Calculated properties

r2SCAN meta-GGA run on Al3CuGe2Mg3 (No. 189) finished: phonon-limited in-plane resistivity ρab at room temperature = 22.86 μΩ-cm, phonon resistivity ρph parallel to c at room temperature = 19.83 μΩ-cm, e-ph coupling constant = 0.420, electronic mean free path at room temperature = 8.768 nm
r²SCAN+D3(BJ)-ATM run on AlGa2InSb4 (No. 160) (remark: doubtful: the gap is so narrow that the bands may be inverted) finished: directionally averaged hole effective mass (harmonic mean) = 0.070 mₑ
HSE06 hybrid DFT run on Ag2Al3Zn3 (No. 155) (remark: without LO-TO splitting) finished: ω_max(Γ) = 354 cm-1
r2SCAN meta-GGA run on Cu2HgSe3SnTe (No. 8), biaxially strained by -1% in the (010) plane (remark: without LO-TO splitting) finished: ω_max(Γ) = 224 cm-1
GGA-PBEsol run on Al4As7In4N (No. 160) finished: calculated bandgap energy = 0.00 eV
r2SCAN meta-GGA run on InMo2O8Sc (No. 164) finished: calculated minimum direct band gap = 3.014 eV
r2SCAN meta-GGA run on Sr2LaNbO6 (C2/m) (remark: doubtful) finished: me* = 0.94 mₑ
GGA-PBEsol run on InTaTi2 (No. 123) finished: min. optical phonon freq. at Γ (imag. as negative) = 121.0 cm-1, phonon-limited in-plane resistivity ρab at room temperature = 26.84 μΩ-cm, phonon resistivity ρph parallel to c at room temperature = 62.72 μΩ-cm, e-ph coupling constant = 0.544, electronic mean free path at room temperature = 3.284 nm